- Mg₃Se₂S [Immm]: r2SCAN mean vibrational wavenumber of the Mg sublattice 207 1/cm, mean vibrational wavenumber of the Se sublattice 138 1/cm, mean vibrational wavenumber of the S sublattice 212 1/cm